crystal & symmetry & system & method & remark & result \\
\hline
hydroxylated α-cristobalite SiO2(101) (single silanols, 4.9 OH/nm²) & - & band of the C-H stretch of CH3 bonded to N (one mode per cell) at the reacting site after the step O-H* + HfCp(NMe2)3 → O-Hf(NMe2)3* + CpH, 1.6 nm² surface cell & rev-vdW-DF2 & the product may have lower forms & ⟨d⟩ of the stretching bonds 1.097 Å \\
pristine Ru(0001) & - & ordered monolayer of the phosphonic acid C12H27O3P (R-PO(OH)2 → RPO3H* + ½ H2, R = dodecyl) & optB88-vdW on rev-vdW-DF2 geometries & not checked against measurements; a small difference, which magnifies errors & energy change per molecule added on taking the packing density from 3.17 to 3.97 per nm² (negative if energy is released) -4.0 eV; energy change per molecule added on taking the packing density from 3.97 to 4.54 per nm² (negative if energy is released) -3.8 eV \\
Gd-doped polar orthorhombic HfO2 (Pca2₁) with Gd on 12.5% of cation sites and charge-compensating vacancies on 3.12% of O sites & - & (001) film, +2% biaxial strain, Hf28Gd4O62 SQS cell, homogeneous polarization switching via the tetragonal phase & HSE06 on r²SCAN+rVV10 geometries & not checked against measurements; the tetragonal structure is distorted; the reversed state isn't stable & barrier for reaching the tetragonal structure 31.1 meV per formula unit \\
2H-MoS2 & P63/mmc & C on S's site next to Re on Mo's site, 2H polytype, at the measured lattice, charge -1, atom: Re with 1 C at 1.97 Å and 5 S at 2.40 to 2.41 Å, part of the defect & PBEsol ΔSCF on r²SCAN geometries & such values missed their lab check, which had only other elements; the frozen core may make Re's shifts too large & Re 4f core-level binding energy shift relative to substitutional Re on the Mo site in charge state +1 -1.05 eV \\
the aqueous cleavage of the Si-Ge bond of Si(OH)3-Ge(GeH3)3 (a cluster model of SiGe) by HF2⁻ & - & 3 further explicit waters, etchant at 1 mol/L, associative path & r²SCAN-D4/SMD//B3LYP-D4 & this method missed its lab check; the change with temperature is unreliable; ωB97M-V's barriers for Ge and SiGe are far above those from measured etch rates & log10(k_Eyring/s⁻¹) per bond at 80 °C with 1 mol/L etchant 3.9 \\
wurtzite AlN & - & antimony substitutional on nitrogen (Sb_{N}), total magnetic moment 1 μB for q = +5 and 0 μB for q = +4, metastable configuration at q = +4 & HISS & one charge is never the lowest (negative U); the spin is unsure; an unsure charge correction; this method missed its lab check & (5+/4+) defect level above the top of the valence band 1.19 eV; (5+/4+) defect level below the bottom of the conduction band 5.43 eV \\
gas-phase reaction Sn(iPr-amd)2 → Sn(iPr-amd) + iPr-amd & - & iPr-amd: N,N'-diisopropylacetamidinato & a collision-limit estimate on r²SCAN-D4//PBE0-D3(BJ) & not checked against measurements & log10(k∞,max/s⁻¹) at 400 °C 0.4 \\
near-interface V_P, fully strained (pseudomorphic) In0.5Ga0.5P on GaAs(001) & - & distance into In0.5Ga0.5P from interface 1: 0.7 Å, first coordination shell of 3 Ga and 1 In & HSE & one site in one model; this method missed its lab check & defect transition level above the valence band of GaAs for charge +1 → 0, without lattice relaxation after the transition 1.13 eV; relaxation energy after the vertical transition from charge +1 to 0 0.48 eV; defect transition level above the valence band of GaAs for charge 0 → +1, without lattice relaxation after the transition 0.25 eV; relaxation energy after the vertical transition from charge 0 to +1 0.40 eV; ΔQ = (Σ mi ΔR_i²)^½ between charge states +1 and 0 7.1 amu^½ Å \\
ZrF4 (β polymorph), (100) surface & - & reaction Zr* + DME(g) → Zr(DME)* (DME = 1,2-dimethoxyethane) at a top Zr atom (originally bonded to 6 F), 1.54 nm² supercell & ωB97M-V//r²SCAN+rVV10 & not checked against measurements & reaction energy of the ligand's uptake -1.90 eV \\
H/Si(110) at a coverage of one H on every top-layer Si atom & - & etch step (*Si)(*SiH)2SiH → the surface without it + SiH2(g) (SiH2 leaving, with its neighbour's H), cell area 1.25 nm² & HSE06-D3(BJ)//r²SCAN+rVV10 & its k-points omit Γ, so the gap may be too wide & calculated thin-slab energy gap before the reaction step, taking surface states into account 2.51 eV; slab HOMO energy vs. vacuum before the reaction step -5.54 eV; lowest unoccupied level of the slab relative to the vacuum level before reaction -3.03 eV \\
a-InGaZnO (In:Ga:Zn = 1:1:4) & - & O atom (bonded to 4 Zn; 3.17 Å from the defect) at an O vacancy with one H 2.1 Å away (charge -1; as H on metal; the missing O was bonded to 1 Ga and 2 Zn; the metals nearest to the vacant site are Ga at 1.5 Å, Zn at 1.6 Å, Zn at 1.9 Å, Ga at 3.3 Å and Zn at 3.4 Å) & LAK on r²SCAN geometries & such values missed their lab check; a learned potential made the glass; it may ionize in a larger cell; metals trap two of the electrons, and in HSE06 such forms are almost never as stable as charge +1 & C_Q (e²qQ/h) of ¹⁷O 1.33 MHz \\
otherwise H-covered InN(0001)-2×2 with N adatoms & - & reaction SiH3* + H* → SiH4(g) (recombinative desorption) at an adatom and the nearest rest atom (N-SiH3 and In-H), 1.30 nm² cell & r²SCAN+rVV10 & this method missed its lab check on barriers; the reference surface relaxed to a lower form & activation energy barrier (Ea) 2.81 eV; reverse activation barrier measured from the adsorbed final state 0.01 eV \\